At the r²SCAN level, a neutral ruthenium vacancy defect (next to 8 Hf) in ordered Hf0.75Zr0.25Ru in Pmmm (calculated in a cell of 32 atoms) shows a density of states within about 0.4 eV of the Fermi level of 0.279 states/eV per atom.